First-principles data

Compound	Symmetry	System	Theory	Remark	Result
clean Ir(111)	-	C atom (bonded to 2 H, N and C; one of 6 alike) of intact adsorbed Ta(NtBu)(NEt2)3, surface concentration Γ = 0.63 nm⁻²	r²SCAN+rVV10	-	shortest bond length C-H 1.09 Å; longest bond length C-H 1.11 Å; bond length C-N 1.49 Å; bond length C-C 1.52 Å; height above the adsorbate-free surface's top heavy atom 2.9 Å
amorphous InGaZnO4 with 6.9 OH per nm²	-	surface Ga atom (bonded to 4 O; 1.7 Å below the adsorbate-free surface's top heavy atom) beside the adsorbed product of the step O-In(acac)2* + H2O → O-In(OH)(acac)* + Hacac (earlier: In(acac)3 binds at O-H and loses acac as Hacac), coverage 0.86 per nm²	r²SCAN on r²SCAN+rVV10 geometries	one small patch, and a learned potential made the glass; the surface is metastable, as it has a lower form; the product may have lower forms	Bader charge of Ga (ground state) 1.89 e; Bader charge of Ga (with the core hole, counting its charge) 2.28 e
gas-phase ion-pair formation e⁻ + SnH(NMe2) → SnH⁻ + NMe2⁺ (rearranged) + e⁻	-	-	r²SCAN-D4//ωB97X-D3(BJ)	not checked against measurements	thermochemical threshold energy at 0 K 7.23 eV
Mn at the Σ9 (114)[1-10] symmetric tilt grain boundary in fcc Rh	-	substituting for Rh, 0.82 solute atoms per nm²	LDA + Landauer transport	the same calculation in r2SCAN missed its lab check on pure metals' clean boundaries; what a magnetic solute adds depends strongly on the functional; may not be converged	specific resistance added to the clean boundary's 0.036 fΩ m²; specific resistance 0.453 fΩ m²; mean electron reflection probability 51.7 %; Landauer conductance per area 1.140 ×10¹⁵ S/m²
reaction Ni(CH3CH(CH3)NC(CH3)NC(CH3)CH3)(iPr-amd)* → Ni(iPr-amd)* + CH3CH(CH3)NC(CH3)NC(CH3)CH3* on Al-terminated Ni2Al3(10-11)	-	iPr-amd: N,N'-diisopropylacetamidinate	RPBE//rev-vdW-DF2	the saddle has no imaginary mode on a rigid slab	activation barrier from the adsorbed reactant 0.51 eV
β-Ga₂O₃	C2/m, #12	N replacing O complexed with an interstitial H atom, 3-fold Ga-coordinated O site, mean distance 1.91 Å, total magnetic moment 1 μB for q = +3 and 0 μB for q = +2, metastable configuration for q = +2	r²SCAN	the pair isn't bound at some charges; such values missed their lab check	effective phonon energy (charge +3, along the +3/+2 configuration coordinate) 30 meV; relaxation energy (charge +2, from the geometry of charge +3) 1.45 eV; Huang Rhys factor (charge +2, from the geometry of charge +3) 47; effective phonon energy (charge +2, along the +3/+2 configuration coordinate) 26 meV
rhenium cluster (n = 6) on a bare AlN(101̄0) substrate	-	before reaction with the surface	r²SCAN+rVV10	this method missed its lab check; a larger cell may hold a lower, longer shape; the flat form isn't level	energy of the heaped or upright form less the flat-lying form 0.93 eV
cubic ordered Mg₀.₂₅Zn₀.₇₅Se	P4̄3m, #215	interstitial W atom, chemically ordered alloy, growth conditions giving the lowest formation energy, Δμ(W) = 0 eV with respect to elemental W	r²SCAN with HSE06 band edges	a lower state may be missing; not checked against measurements	formation energy with Fermi level at valence band top (charge +2) 2.44 eV; formation energy with Fermi level at valence band top (charge +1) 4.05 eV; formation energy with Fermi level at valence band top (charge 0) 6.40 eV; formation energy with Fermi level at valence band top (charge -1) 8.90 eV; formation energy with Fermi level in mid gap 5.08 eV